First-principles data

compound  space group  theory  net magnetization [μB/atom]
NiFe₃Co₃  Fmm2  DFT (PBEsol)  1.93